Computed values

At the DFT (PBEsol) level, Sn 6-mer on Si(111) with a complete CH3 termination of one CH3 on every top Si atom (prior to any reaction with the substrate) (remark: the same calculation in r2SCAN+rVV10 missed its lab check) shows a heaped or upright minus flat-lying energy difference of -1.58 eV. According to DFT (PBEsol), a cluster of 3 iron atoms on a bare (10-10)-oriented wurtzite ZnO substrate (prior to any reaction with the substrate) (remark: the same calculation in r2SCAN+rVV10 missed its lab check; rests on an intact structure that is metastable against reacting with the surface) has a heaped or upright minus flat-lying energy difference of 1.04 eV. At the rev-vdW-DF2 level, a 6-atom Fe cluster on bare rutile TiO2(110) (unreacted with the surface) (remark: the same calculation in r2SCAN+rVV10 missed its lab check; depends on the slab's thickness; the flat form isn't level) shows a heaped or upright minus flat-lying energy difference of -0.32 eV. At the DFT (PBEsol) level, Ir(111)-supported In5 cluster (prior to any reaction with the substrate) (remark: the same calculation in r2SCAN+rVV10 missed its lab check) shows a heaped or upright minus flat-lying energy difference of 0.93 eV.